We ran r2SCAN+rVV10 on WOF4 adsorbed on α-cristobalite SiO2(101) with 4.9 single silanols per nm² (coverage 0.61 per nm², intact) and found that its shortest W_ads–O_surf bond distance is 2.34 Å, its minimum H-bond length, surface O-H···F (H···acceptor distance) is 1.88 Å, its largest change in tungsten-fluorine bond length on adsorption is 0.036 Å and its largest change in tungsten-oxygen bond length on adsorption is 0.003 Å.

We ran r2SCAN+rVV10 on WCl₅ adsorbed on the hydroxylated (0001) surface of α-Al₂O₃, with 15.3 bridging OH groups per nm² (non-dissociative adsorption, θ = 0.73 nm⁻²) (remark: at best metastable, as a reacted form is lower in r2SCAN+rVV10; a bond of the surface opens) and found that its shortest W_ads–O_surf bond distance is 2.02 Å, its minimum H-bond length, surface O-H···Cl (H···acceptor distance) is 2.17 Å and its largest change in tungsten-chlorine bond length on adsorption is 0.123 Å.